Computed values

Calculations on an H atom (of a hydroxyl; nearest O at 1.002 and 1.62 Å; its O has Ga at 1.84 Å (which has 4 O), Ga at 1.95 Å (4 O)) at an O vacancy holding two H (charge +2; as one H on metal and a hydroxyl; the missing O was bonded to 3 Ga; nearest metals Ga at 1.8 Å, Ga at 2.1 Å, Ga at 2.1 Å, Ga at 3.1 Å and Ga at 3.6 Å) in amorphous In-Ga-O with In:Ga = 1:5 with HSE06 on r²SCAN geometries (remark: such values missed their lab check, which had only other elements; a learned potential made the glass) yield a quadrupole coupling C_Q of ²H of 0.183 MHz and a field-gradient asymmetry η of 0.11.

Calculations on an H atom (of a hydroxyl; nearest O at 1.029 and 1.49 Å; its O has Ga at 1.84 Å (which has 4 O), In at 2.13 Å (6 O)) at interstitial H (charge -1; as a hydroxyl; nearest metals Ga at 2.1 Å, Ga at 2.3 Å, In at 2.4 Å, Zn at 2.7 Å and Zn at 3.2 Å) in amorphous In-Ga-Zn oxide (In:Ga:Zn = 2:3:1) with r²SCAN (remark: such values missed their lab check, which had only other elements; a learned potential made the glass; the structure isn't a minimum in HSE06; metals trap two of the electrons, and in HSE06 such forms are almost never as stable as charge +1) yield a quadrupole coupling C_Q of ²H of 0.132 MHz and a field-gradient asymmetry η of 0.30.

With LAK on r²SCAN geometries, we obtain for an H atom (of a hydroxyl; nearest O at 0.978 and 2.13 Å; its O has In at 2.05 Å (which has 4 O), In at 2.18 Å (6 O)) at interstitial H (charge -1; as a hydroxyl; nearest metals In at 2.7 Å, In at 2.7 Å, In at 2.9 Å, In at 3.3 Å and In at 3.3 Å) in amorphous In-Zn oxide (In:Zn = 5:1) (remark: such values missed their lab check, which had only other elements; a learned potential made the glass; metals trap two of the electrons, and in HSE06 such forms are almost never as stable as charge +1; includes a lasting rearrangement of the glass) a quadrupole coupling C_Q of ²H of 0.260 MHz and a field-gradient asymmetry η of 0.06.

With HSE06 on r²SCAN geometries, we obtain for an H atom (neighbours Zn at 1.57 Å (which has 2 O), In at 2.09 Å (4 O); nearest O at 2.77 and 2.82 Å) at an O vacancy with one H 3.7 Å away (charge -1; as H on metal; the missing O was bonded to 1 In and 2 Zn; the metals nearest to the vacant site are In at 1.7 Å, Zn at 1.8 Å, Zn at 1.9 Å, Zn at 2.5 Å and Zn at 3.2 Å) in reduced-density amorphous InGaZnO4 (ρ = 5.24 g cm⁻³) (remark: such values missed their lab check, which had only other elements; a learned potential made the glass; metals trap two of the electrons, and in HSE06 such forms are almost never as stable as charge +1) a quadrupole coupling C_Q of ²H of 0.066 MHz and a field-gradient asymmetry η of 0.26.

With HSE06 on r²SCAN geometries, we obtain for an H atom (of a hydroxyl; nearest O at 0.971 and 2.37 Å; its O has Ga at 1.96 Å (which has 5 O), In at 2.23 Å (6 O)) at interstitial H (charge +1; as a hydroxyl; nearest metals Ga at 2.5 Å, Ga at 2.7 Å, Ga at 2.7 Å, In at 2.7 Å and Ga at 3.3 Å) in amorphous In-Ga-O with In:Ga = 1:2 (remark: such values missed their lab check, which had only other elements; a learned potential made the glass) a quadrupole coupling C_Q of ²H of 0.282 MHz and a field-gradient asymmetry η of 0.06.

With LAK on r²SCAN geometries, we obtain for an H atom (neighbours In at 1.86 Å (which has 5 O), In at 1.91 Å (4 O); nearest O at 2.37 and 2.58 Å) at an O vacancy holding one H (charge +1; as H on metal; the missing O was bonded to 3 In and 1 Ga; nearest metals In at 2.0 Å, In at 2.1 Å, Ga at 2.1 Å, In at 2.7 Å and Ga at 3.7 Å) in amorphous In-Ga oxide (In:Ga = 3:1) (remark: such values missed their lab check, which had only other elements; a learned potential made the glass) a quadrupole coupling C_Q of ²H of 0.040 MHz and a field-gradient asymmetry η of 0.77.

Calculations on an H atom (neighbours Ga at 1.56 Å (which has 3 O); nearest O at 2.44 and 2.55 Å) at an O vacancy with one H 2.9 Å away (charge -1; as H on metal; the missing O was bonded to 3 Ga; the metals nearest to the vacant site are Ga at 1.6 Å, Ga at 1.6 Å, Ga at 2.1 Å, Ga at 3.4 Å and Ga at 3.4 Å) in amorphous Ga-Zn-O with Ga:Zn = 5:1 with HSE06 on r²SCAN geometries (remark: such values missed their lab check, which had only other elements; a learned potential made the glass; metals trap two of the electrons) yield a quadrupole coupling C_Q of ²H of 0.071 MHz and a field-gradient asymmetry η of 0.04.